Calculated properties

| Compound | Space group | Functional | Result |
|---|---|---|---|
| CsK2SnBS5 | C2/c | r2SCAN+rVV10 | energy of formation -1.06 eV/atom |
| BaSrPt2O6 (barium strontium platinum oxide) | Pmmn | DFT-r2SCAN | volume 13.1 Å³/atom |
| Pt3Bi4Te2 | P31m | r2SCAN+rVV10 | volume 26.3 Å³/atom |
| Ti2PTe2 | P63/mmc | r2SCAN+rVV10 | barrier to sliding 2.94 meV/Å²; barrier to sliding, at the harder gap if there are two 2.94 meV/Å² |